Computed values

An O atom (neighbours Ga at 1.89 Å (which has 4 O), Ga at 1.90 Å (5 O), Zn at 2.01 Å (4 O), Zn at 2.45 Å (5 O)) in amorphous Ga-Zn oxide (Ga:Zn = 1:2) (defect-free, quenched sample 1, 1 eV broadening, energy scale calibrated to ZnO's measured peak) was studied in r2SCAN with half a core hole (remark: not checked against measurements; a learned potential made the glass), where its X-ray absorption cross-section σ at O K-edge peak 1 of 3 equals 0.99 Mb, its O K-edge XAS peak cross-section (peak 2 of 3) equals 0.99 Mb and its O K-edge NEXAFS cross section at the 3rd of 3 maxima equals 0.40 Mb.
An O atom (neighbours Zn at 2.00 Å (which has 4 O), In at 2.12 Å (5 O), In at 2.17 Å (5 O), In at 2.42 Å (6 O); 2.68 Å from the defect) at an O vacancy (charge +2; the missing O was bonded to 2 In and 2 Zn; nearest metals Zn at 2.2 Å, Zn at 2.7 Å, In at 2.8 Å, In at 3.0 Å and Zn at 3.1 Å) in amorphous In-Zn mixed oxide with a molar In-to-Zn ratio of 1:2 (1 eV broadening, energy scale calibrated to ZnO's measured peak) was studied in r2SCAN with a full core hole (remark: not checked against measurements; a learned potential made the glass), where its X-ray absorption cross-section σ at O K-edge peak 1 of 3 equals 0.96 Mb, its O K-edge XAS peak cross-section (peak 2 of 3) equals 0.66 Mb and its O K-edge NEXAFS cross section at the 3rd of 3 maxima equals 0.71 Mb.
An O atom (neighbours Ga at 1.80 Å (which has 4 O), Ga at 1.83 Å (4 O), In at 2.17 Å (6 O)) in amorphous InGaZnO4 with a low mass density of 5.53 g cm⁻³ (defect-free, quenched sample 7, 1 eV broadening, energy scale calibrated to ZnO's measured peak) was studied in r2SCAN with a full core hole (remark: not checked against measurements; a learned potential made the glass), where its X-ray absorption cross-section σ at O K-edge peak 1 of 3 equals 0.74 Mb, its O K-edge XAS peak cross-section (peak 2 of 3) equals 1.28 Mb and its O K-edge NEXAFS cross section at the 3rd of 3 maxima equals 0.35 Mb.
Within LAK with a full core hole on r2SCAN geometries, an O atom (neighbours Zn at 1.96 Å (which has 4 O), In at 2.13 Å (5 O), In at 2.20 Å (6 O), Zn at 2.23 Å (5 O)) in amorphous In-Zn mixed oxide with a molar In-to-Zn ratio of 1:5 (defect-free, quenched sample 5, 1 eV broadening, energy scale calibrated to ZnO's measured peak) (remark: not checked against measurements; a learned potential made the glass) is found to have a X-ray absorption cross-section σ at O K-edge peak 1 of 3 of 0.93 Mb, an O K-edge XAS peak cross-section (peak 2 of 3) of 0.71 Mb and an O K-edge NEXAFS cross section at the 3rd of 3 maxima of 0.38 Mb.
An O atom (neighbours Ga at 1.87 Å (which has 5 O), Ga at 1.94 Å (5 O), In at 2.08 Å (5 O)) in amorphous In-Ga mixed oxide with a molar In-to-Ga ratio of 1:5 (defect-free, quenched sample 6, 1 eV broadening, energy scale calibrated to ZnO's measured peak) was studied in r2SCAN with a full core hole (remark: not checked against measurements; a learned potential made the glass), where its X-ray absorption cross-section σ at O K-edge peak 1 of 4 equals 0.80 Mb, its O K-edge XAS peak cross-section (peak 2 of 4) equals 0.76 Mb, its O K-edge NEXAFS cross section at the 3rd of 4 maxima equals 0.72 Mb and its maximum cross-section of the 4th of 4 peaks in the O K-edge absorption spectrum equals 0.71 Mb.
An O atom (neighbours Ga at 1.85 Å (which has 4 O), Ga at 1.86 Å (4 O), Zn at 2.01 Å (4 O)) in amorphous In-Ga-Zn-O (In:Ga:Zn = 2:3:1) (defect-free, quenched sample 5, 1 eV broadening, energy scale calibrated to ZnO's measured peak) was studied in LAK with a full core hole on r2SCAN geometries (remark: not checked against measurements; a learned potential made the glass), where its X-ray absorption cross-section σ at O K-edge peak 1 of 2 equals 1.00 Mb and its O K-edge XAS peak cross-section (peak 2 of 2) equals 0.98 Mb.
An O atom (neighbours Ga at 1.87 Å (which has 4 O), Ga at 1.95 Å (4 O), Ga at 1.97 Å (5 O), In at 2.44 Å (6 O)) in amorphous In-Ga mixed oxide with a molar In-to-Ga ratio of 2:1 (defect-free, quenched sample 7, 1 eV broadening, energy scale calibrated to ZnO's measured peak) was studied in r2SCAN with half a core hole (remark: not checked against measurements; a learned potential made the glass), where its X-ray absorption cross-section σ at O K-edge peak 1 of 3 equals 0.94 Mb, its O K-edge XAS peak cross-section (peak 2 of 3) equals 1.35 Mb and its O K-edge NEXAFS cross section at the 3rd of 3 maxima equals 1.40 Mb.
An O atom (neighbours In at 2.07 Å (which has 5 O), In at 2.08 Å (5 O), In at 2.22 Å (6 O)) in amorphous In2O3 (defect-free, quenched sample 7, 1 eV broadening, energy scale calibrated to ZnO's measured peak) was studied in r2SCAN with half a core hole (remark: not checked against measurements; a learned potential made the glass), where its X-ray absorption cross-section σ at O K-edge peak 1 of 2 equals 0.97 Mb and its O K-edge XAS peak cross-section (peak 2 of 2) equals 1.03 Mb.
An O atom (neighbours Zn at 1.87 Å (which has 4 O), Zn at 2.00 Å (4 O), Zn at 2.04 Å (4 O), Zn at 2.05 Å (4 O)) in amorphous Ga-Zn oxide (Ga:Zn = 1:5) (defect-free, quenched sample 7, 1 eV broadening, energy scale calibrated to ZnO's measured peak) was studied in r2SCAN with a full core hole (remark: not checked against measurements; a learned potential made the glass), where its X-ray absorption cross-section σ at O K-edge peak 1 of 4 equals 0.94 Mb, its O K-edge XAS peak cross-section (peak 2 of 4) equals 0.79 Mb, its O K-edge NEXAFS cross section at the 3rd of 4 maxima equals 0.61 Mb and its maximum cross-section of the 4th of 4 peaks in the O K-edge absorption spectrum equals 0.66 Mb.
An O atom (neighbours Ga at 1.87 Å (which has 5 O), Ga at 1.90 Å (4 O), Ga at 1.93 Å (5 O)) in amorphous Ga2O3 (defect-free, quenched sample 8, 1 eV broadening, energy scale calibrated to ZnO's measured peak) was studied in r2SCAN with a full core hole (remark: not checked against measurements; a learned potential made the glass), where its X-ray absorption cross-section σ at O K-edge peak 1 of 5 equals 1.28 Mb, its O K-edge XAS peak cross-section (peak 2 of 5) equals 0.61 Mb, its O K-edge NEXAFS cross section at the 3rd of 5 maxima equals 0.61 Mb, its maximum cross-section of the 4th of 5 peaks in the O K-edge absorption spectrum equals 0.57 Mb and its maximum cross-section of the 5th of 5 peaks in the O K-edge absorption spectrum equals 0.42 Mb.
Within r2SCAN with a full core hole, an O atom (neighbours Ga at 1.86 Å (which has 4 O), In at 2.03 Å (5 O), In at 2.10 Å (6 O)) in amorphous In-Ga-Zn oxide (In:Ga:Zn = 10:1:1) (defect-free, quenched sample 7, 1 eV broadening, energy scale calibrated to ZnO's measured peak) (remark: not checked against measurements; a learned potential made the glass) is found to have a X-ray absorption cross-section σ at O K-edge peak 1 of 2 of 0.78 Mb and an O K-edge XAS peak cross-section (peak 2 of 2) of 1.12 Mb.
An O atom (neighbours Zn at 1.96 Å (which has 4 O), In at 2.09 Å (4 O), In at 2.14 Å (6 O), Zn at 2.22 Å (5 O)) in amorphous In-Zn oxide (In:Zn = 1:1) (defect-free, quenched sample 5, 1 eV broadening, energy scale calibrated to ZnO's measured peak) was studied in r2SCAN with half a core hole (remark: not checked against measurements; a learned potential made the glass), where its X-ray absorption cross-section σ at O K-edge peak 1 of 5 equals 0.98 Mb, its O K-edge XAS peak cross-section (peak 2 of 5) equals 1.05 Mb, its O K-edge NEXAFS cross section at the 3rd of 5 maxima equals 1.09 Mb, its maximum cross-section of the 4th of 5 peaks in the O K-edge absorption spectrum equals 0.90 Mb and its maximum cross-section of the 5th of 5 peaks in the O K-edge absorption spectrum equals 0.41 Mb.
An O atom (neighbours Ga at 1.84 Å (which has 4 O), Ga at 1.84 Å (4 O), Zn at 2.05 Å (4 O); 2.13 Å from the defect) at an O vacancy (charge +2; the missing O was bonded to 1 Ga and 2 Zn; nearest metals Ga at 1.9 Å, Zn at 2.9 Å, Ga at 2.9 Å, Zn at 3.0 Å and Zn at 3.1 Å) in amorphous Ga-Zn oxide (Ga:Zn = 2:1) (1 eV broadening, energy scale calibrated to ZnO's measured peak) was studied in LAK with a full core hole on r2SCAN geometries (remark: not checked against measurements; a learned potential made the glass), where its X-ray absorption cross-section σ at O K-edge peak 1 of 4 equals 1.08 Mb, its O K-edge XAS peak cross-section (peak 2 of 4) equals 1.00 Mb, its O K-edge NEXAFS cross section at the 3rd of 4 maxima equals 0.60 Mb and its maximum cross-section of the 4th of 4 peaks in the O K-edge absorption spectrum equals 0.39 Mb.
An O atom (neighbours Ga at 1.85 Å (which has 4 O), In at 2.21 Å (6 O), In at 2.21 Å (6 O), Ga at 2.22 Å (5 O)) in amorphous In-Ga-Zn-O (In:Ga:Zn = 3:2:1) (defect-free, quenched sample 4, 1 eV broadening, energy scale calibrated to ZnO's measured peak) was studied in r2SCAN with a full core hole (remark: not checked against measurements; a learned potential made the glass), where its X-ray absorption cross-section σ at O K-edge peak 1 of 3 equals 0.93 Mb, its O K-edge XAS peak cross-section (peak 2 of 3) equals 0.90 Mb and its O K-edge NEXAFS cross section at the 3rd of 3 maxima equals 0.52 Mb.
Within r2SCAN with a full core hole, an O atom (neighbours Ga at 1.89 Å (which has 4 O), Zn at 2.03 Å (4 O), In at 2.23 Å (5 O), In at 2.39 Å (6 O)) in amorphous In-Ga-Zn-O (In:Ga:Zn = 3:1:1) (defect-free, quenched sample 5, 1 eV broadening, energy scale calibrated to ZnO's measured peak) (remark: not checked against measurements; a learned potential made the glass) is found to have a X-ray absorption cross-section σ at O K-edge peak 1 of 3 of 0.92 Mb, an O K-edge XAS peak cross-section (peak 2 of 3) of 0.93 Mb and an O K-edge NEXAFS cross section at the 3rd of 3 maxima of 0.82 Mb.
Within r2SCAN with a full core hole, an O atom (neighbours In at 2.07 Å (which has 6 O), In at 2.09 Å (6 O), In at 2.19 Å (6 O)) in amorphous In-Ga mixed oxide with a molar In-to-Ga ratio of 3:1 (defect-free, quenched sample 8, 1 eV broadening, energy scale calibrated to ZnO's measured peak) (remark: not checked against measurements; a learned potential made the glass) is found to have a X-ray absorption cross-section σ at O K-edge peak 1 of 4 of 0.83 Mb, an O K-edge XAS peak cross-section (peak 2 of 4) of 0.74 Mb, an O K-edge NEXAFS cross section at the 3rd of 4 maxima of 0.41 Mb and a maximum cross-section of the 4th of 4 peaks in the O K-edge absorption spectrum of 0.41 Mb.
The mean spectrum of 8 random O atoms in amorphous In-Ga oxide (In:Ga = 1:2) (defect-free, quenched sample 7, 1 eV broadening, energy scale calibrated to ZnO's measured peak) was studied in r2SCAN with a full core hole (remark: not checked against measurements; a learned potential made the glass), where its X-ray absorption cross-section σ at O K-edge peak 1 of 2 equals 0.98 Mb and its O K-edge XAS peak cross-section (peak 2 of 2) equals 0.86 Mb.
Within r2SCAN with half a core hole, an O atom (neighbours In at 2.07 Å (which has 5 O), In at 2.09 Å (6 O), In at 2.12 Å (6 O)) in amorphous In-Ga-Zn-O (In:Ga:Zn = 1:2:1) (defect-free, quenched sample 6, 1 eV broadening, energy scale calibrated to ZnO's measured peak) (remark: not checked against measurements; a learned potential made the glass) is found to have a X-ray absorption cross-section σ at O K-edge peak 1 of 2 of 1.06 Mb and an O K-edge XAS peak cross-section (peak 2 of 2) of 0.88 Mb.
Within LAK with a full core hole on r2SCAN geometries, an O atom (neighbours Ga at 1.80 Å (which has 4 O), Ga at 1.87 Å (5 O), Ga at 2.12 Å (6 O)) in amorphous Ga-Zn oxide (Ga:Zn = 5:1) (defect-free, quenched sample 7, 1 eV broadening, energy scale calibrated to ZnO's measured peak) (remark: not checked against measurements; a learned potential made the glass) is found to have a X-ray absorption cross-section σ at O K-edge peak 1 of 3 of 1.41 Mb, an O K-edge XAS peak cross-section (peak 2 of 3) of 0.70 Mb and an O K-edge NEXAFS cross section at the 3rd of 3 maxima of 0.43 Mb.
Within LAK with a full core hole on r2SCAN geometries, an O atom (neighbours Ga at 1.87 Å (which has 4 O), In at 2.06 Å (4 O), In at 2.09 Å (5 O)) in amorphous In-Ga-Zn oxide (In:Ga:Zn = 2:1:2) (defect-free, quenched sample 7, 1 eV broadening, energy scale calibrated to ZnO's measured peak) (remark: not checked against measurements; a learned potential made the glass) is found to have a X-ray absorption cross-section σ at O K-edge peak 1 of 4 of 0.76 Mb, an O K-edge XAS peak cross-section (peak 2 of 4) of 0.71 Mb, an O K-edge NEXAFS cross section at the 3rd of 4 maxima of 0.72 Mb and a maximum cross-section of the 4th of 4 peaks in the O K-edge absorption spectrum of 0.92 Mb.
An O atom (of a hydroxyl; neighbours In at 2.23 Å (which has 5 O), In at 2.23 Å (5 O), In at 2.27 Å (6 O); H at 0.988 Å; 0.99 Å from the defect) at interstitial H (charge +1; as a hydroxyl; nearest metals In at 2.6 Å, In at 2.8 Å, In at 2.9 Å, In at 2.9 Å and In at 3.1 Å) in amorphous In-Zn mixed oxide with a molar In-to-Zn ratio of 5:1 (1 eV broadening, energy scale calibrated to ZnO's measured peak) was studied in r2SCAN with a full core hole (remark: not checked against measurements; a learned potential made the glass), where its X-ray absorption cross-section σ at O K-edge peak 1 of 2 equals 1.30 Mb and its O K-edge XAS peak cross-section (peak 2 of 2) equals 0.43 Mb.
Within LAK with a full core hole on r2SCAN geometries, an O atom (of a hydroxyl; neighbours Zn at 2.07 Å (which has 5 O), In at 2.23 Å (6 O), In at 2.30 Å (6 O); H at 0.986 Å; 0.99 Å from the defect) at interstitial H (charge +1; as a hydroxyl; nearest metals In at 2.3 Å, Zn at 2.5 Å, In at 2.6 Å, Zn at 3.0 Å and In at 3.1 Å) in amorphous In-Ga-Zn-O (In:Ga:Zn = 2:1:3) (1 eV broadening, energy scale calibrated to ZnO's measured peak) (remark: not checked against measurements; a learned potential made the glass) is found to have a X-ray absorption cross-section σ at O K-edge peak 1 of 2 of 1.53 Mb and an O K-edge XAS peak cross-section (peak 2 of 2) of 1.08 Mb.
Within LAK with a full core hole on r2SCAN geometries, an O atom (neighbours Zn at 1.89 Å (which has 4 O), Zn at 1.96 Å (4 O), In at 2.14 Å (5 O); 2.31 Å from the defect) at an O vacancy (charge +2; the missing O was bonded to 2 In and 2 Zn; nearest metals Zn at 2.3 Å, In at 2.3 Å, In at 2.3 Å, Zn at 2.8 Å and Zn at 3.2 Å) in amorphous In-Ga-Zn oxide (In:Ga:Zn = 1:1:2) (1 eV broadening, energy scale calibrated to ZnO's measured peak) (remark: not checked against measurements; a learned potential made the glass) is found to have a X-ray absorption cross-section σ at O K-edge peak 1 of 4 of 0.96 Mb, an O K-edge XAS peak cross-section (peak 2 of 4) of 0.72 Mb, an O K-edge NEXAFS cross section at the 3rd of 4 maxima of 0.46 Mb and a maximum cross-section of the 4th of 4 peaks in the O K-edge absorption spectrum of 0.54 Mb.
Within r2SCAN with half a core hole, an O atom (neighbours Zn at 1.81 Å (which has 3 O), Zn at 1.88 Å (4 O), Zn at 2.06 Å (4 O), Zn at 2.07 Å (4 O); 2.76 Å from the defect) at an O vacancy (charge +2; the missing O was bonded to 1 In and 3 Zn; nearest metals Zn at 2.4 Å, In at 2.4 Å, Zn at 2.5 Å, Zn at 2.7 Å and Zn at 2.9 Å) in amorphous In-Zn mixed oxide with a molar In-to-Zn ratio of 1:3 (1 eV broadening, energy scale calibrated to ZnO's measured peak) (remark: not checked against measurements; a learned potential made the glass) is found to have a X-ray absorption cross-section σ at O K-edge peak 1 of 2 of 1.25 Mb and an O K-edge XAS peak cross-section (peak 2 of 2) of 1.05 Mb.